First-principles data

- CuAgSc2S4 (I-4, tetragonal), superlattice with a 1 + 1 repeat: WC calculated energy gap 1.34 eV
- CoFe3PdNi (Pm, monoclinic): HSE calculated energy gap 0.00 eV